Simulation summary

Within HSE03, tetragonal LiBeAs (P4/nmm) is found to have a calculated Eg^dir of 1.796 eV.